[RPBE+U] NiO8Cl2, two-dimensional structure, strained +0.5% along both in-plane axes: electron affinity = 4.50 eV
[rSCAN] BiSb3Se3Te3, sheet: electron affinity = 4.68 eV
[PBEsol] TaRhS4, two-dimensional structure: electron affinity = 5.46 eV
[r2SCAN] hafnium disulphide, two-dimensional structure: electron affinity = 5.05 eV